First-principles data

Compound & System & Method & Remark & Result \\
\hline
V–Tl pair (neutral atoms, isolated) & lowest electronic state found, positive if the Tl end is positive & scalar-relativistic r²SCAN & - & μ at 2.2 Å separation -1.43 D; μ at 2.4 Å separation -1.56 D \\
gaseous Se(OMe)2 & name: dimethoxoselenium & ωB97M-V without VV10//ωB97X-D3(BJ) & - & molecular dipole moment 0.54 D \\
gaseous [ZnH(SMe)]2 & - & PBE0-D3(BJ) & - & dipole moment μ 0.82 D; E_HOMO -7.06 eV; theoretical HOMO/LUMO gap, ΔEH-L 5.77 eV; ZPE 239.9 kJ mol⁻¹; standard absolute molar entropy, 298 K 451 J/(mol K); harmonic vibrational frequency of the most intense IR band 1911 1/cm \\
gaseous WCl2Br2 & name: dibromodichlorotungsten & ωB97M-V without VV10//ωB97X-D3(BJ) & - & molecular dipole moment 0.05 D \\
gaseous Rh(O)H & name: hydridooxorhodium & ωB97M-V without VV10//ωB97X-D3(BJ) & - & molecular dipole moment 3.49 D \\
an isolated pair of neutral C and Si atoms & lowest electronic state found, positive if the Si end is positive & scalar-relativistic r²SCAN & - & μ at 1.3 Å separation 1.91 D; μ at 1.4 Å separation 0.76 D; μ at 1.5 Å separation 0.98 D \\
gaseous Cu(C7H12NS2)2 (C7H12NS2 has SMILES S=C([S-])N1CCCCCC1) & from the crystal with space group P21/c, 2 formula units per primitive cell & rev-vdW-DF2 & - & molecular dipole moment 0.00 D; average copper–sulfur bond length 2.315 Å \\
Ne–La pair (neutral atoms, isolated) & lowest electronic state found, positive if the La end is positive & scalar-relativistic r²SCAN & - & μ at 1.8 Å separation -1.64 D; μ at 2 Å separation -1.32 D; μ at 2.2 Å separation -1.22 D; μ at 2.4 Å separation -1.14 D; μ at 2.6 Å separation -1.06 D; μ at 2.8 Å separation -0.93 D \\
K–Pd pair (neutral atoms, isolated) & lowest electronic state found, positive if the Pd end is positive & scalar-relativistic r²SCAN & - & μ at 0.25 Å separation 0.19 D; μ at 0.3 Å separation 0.01 D; μ at 0.35 Å separation -1.45 D; μ at 0.4 Å separation -3.59 D; μ at 0.45 Å separation -4.24 D; μ at 0.5 Å separation -3.19 D \\
O–Ar pair (neutral atoms, isolated) & lowest electronic state found, positive if the Ar end is positive & scalar-relativistic r²SCAN & - & μ at 1.4 Å separation 2.60 D; μ at 1.5 Å separation 2.84 D; μ at 1.6 Å separation 2.94 D; μ at 1.8 Å separation 2.87 D; μ at 2 Å separation 1.06 D; μ at 2.2 Å separation 0.76 D \\
gaseous Mo(SiClF2)Cl3 & - & ωB97X-D3(BJ) & - & molecular dipole moment 2.57 D \\
gaseous Cr(OH)2Cl2 & - & ωB97X-D3(BJ) & - & molecular dipole moment 1.85 D \\
gaseous Sc(SMe)3 & - & PBE0-D3(BJ) & - & dipole moment μ 1.82 D; E_HOMO -6.93 eV; theoretical HOMO/LUMO gap, ΔEH-L 4.89 eV; ZPE 305.2 kJ mol⁻¹; standard absolute molar entropy, 298 K 484 J/(mol K); harmonic vibrational frequency of the most intense IR band 445 1/cm \\
gaseous Ti(SiHCl2)Cl3 & - & ωB97X-D3(BJ) & - & molecular dipole moment 1.23 D \\
gaseous Cu2(C10H17N2)2 (C10H17N2 has SMILES CC1(C)CC2CC(C)(C)[N-]C2=N1) & from the crystal with space group Pbca, 4 formula units per primitive cell & rev-vdW-DF2 & - & molecular dipole moment 0.00 D; harmonic frequency of the softest vibrational mode 19 1/cm; average copper–nitrogen bond length 1.854 Å; mean bridged Cu-Cu distance 2.727 Å \\
an isolated pair of neutral Ca and Pd atoms & lowest electronic state found, positive if the Pd end is positive & scalar-relativistic r²SCAN & - & μ at 1.2 Å separation -4.78 D; μ at 1.3 Å separation -4.96 D; μ at 1.4 Å separation -4.83 D; μ at 1.5 Å separation -4.60 D; μ at 1.6 Å separation -4.38 D; μ at 1.8 Å separation -4.15 D \\
gaseous Co(NH2)(chd) & name: amido(1,3-cyclohexadiene)cobalt & ωB97M-V without VV10//ωB97X-D3(BJ) & a ground state's spin is unsure & molecular dipole moment 1.94 D \\
an isolated pair of neutral Ar and Re atoms & lowest electronic state found, positive if the Re end is positive & scalar-relativistic r²SCAN & - & μ at 1.3 Å separation 0.41 D; μ at 1.4 Å separation 0.14 D; μ at 1.5 Å separation -0.20 D; μ at 1.6 Å separation -0.56 D; μ at 1.8 Å separation -1.22 D; μ at 2 Å separation -3.61 D \\
an isolated pair of neutral Ru and Cs atoms & lowest electronic state found, positive if the Cs end is positive & scalar-relativistic r²SCAN & - & μ at 1.4 Å separation -0.19 D; μ at 1.5 Å separation -0.67 D; μ at 1.6 Å separation -0.40 D; μ at 1.8 Å separation 0.51 D; μ at 2 Å separation 1.68 D; μ at 2.2 Å separation 2.97 D \\
an isolated pair of neutral Mn and Zn atoms & lowest electronic state found, positive if the Zn end is positive & scalar-relativistic r²SCAN & - & μ at 2 Å separation -0.76 D; μ at 2.2 Å separation -0.83 D; μ at 2.4 Å separation 0.84 D; μ at 2.6 Å separation 0.53 D; μ at 2.8 Å separation 0.24 D \\
gaseous BiMe & - & PBE0-D3(BJ) & - & dipole moment μ 0.28 D; E_HOMO -5.74 eV; theoretical HOMO/LUMO gap, ΔEH-L 3.37 eV; ZPE 91.7 kJ mol⁻¹; standard absolute molar entropy, 298 K 272 J/(mol K); harmonic vibrational frequency of the most intense IR band 474 1/cm \\
gaseous InFBr & name: bromofluoroindium & ωB97M-V without VV10//ωB97X-D3(BJ) & - & molecular dipole moment 2.81 D \\
Na–Ir pair (neutral atoms, isolated) & lowest electronic state found, positive if the Ir end is positive & scalar-relativistic r²SCAN & - & μ at 0.6 Å separation 1.70 D; μ at 0.7 Å separation -1.45 D; μ at 0.8 Å separation -1.07 D; μ at 0.9 Å separation -3.98 D; μ at 1 Å separation -5.03 D; μ at 1.1 Å separation -4.22 D \\
an isolated pair of neutral Al and Co atoms & lowest electronic state found, positive if the Co end is positive & scalar-relativistic r²SCAN & - & μ at 0.45 Å separation -0.27 D; μ at 0.5 Å separation -0.45 D; μ at 0.6 Å separation 2.07 D; μ at 0.7 Å separation 1.32 D; μ at 0.8 Å separation 3.03 D; μ at 0.9 Å separation 2.94 D \\
gaseous InI3 & name: indium triiodide & ωB97M-V without VV10//ωB97X-D3(BJ) & - & molecular dipole moment 0.01 D \\
Ga–Tl pair (neutral atoms, isolated) & lowest electronic state found, positive if the Tl end is positive & scalar-relativistic r²SCAN & - & μ at 2.4 Å separation 0.64 D \\
gaseous In(OtBu)3(C2H7N) (C2H7N has SMILES CNC) & from the crystal with space group P21/c, 4 formula units per primitive cell, hypothetical packing copied from the Ga analogue, an ordered model of a disordered crystal & rev-vdW-DF2 & - & molecular dipole moment 3.28 D; average indium–oxygen bond length 2.040 Å; average indium–nitrogen bond length 2.324 Å \\
gaseous MoO(OOSi(OSiH3)3)Cl3 & - & ωB97X-D3(BJ) & - & molecular dipole moment 3.61 D \\
K–Y pair (neutral atoms, isolated) & lowest electronic state found, positive if the Y end is positive & scalar-relativistic r²SCAN & - & μ at 0.6 Å separation 0.52 D; μ at 0.7 Å separation 1.54 D; μ at 0.8 Å separation 1.53 D; μ at 0.9 Å separation 1.03 D; μ at 1 Å separation 0.89 D; μ at 1.1 Å separation -0.06 D \\
gaseous Mo(SiH3)Cl3 & - & ωB97X-D3(BJ) & - & molecular dipole moment 0.26 D \\
F–Zr pair (neutral atoms, isolated) & lowest electronic state found, positive if the Zr end is positive & scalar-relativistic r²SCAN & - & μ at 0.45 Å separation 3.18 D; μ at 0.5 Å separation 2.97 D; μ at 0.6 Å separation 1.58 D; μ at 0.7 Å separation -2.00 D; μ at 0.8 Å separation -2.58 D; μ at 0.9 Å separation -3.17 D \\
gaseous C6H5NHSiH2OSiH2OH & - & ωB97X-D3(BJ) & - & molecular dipole moment 1.92 D \\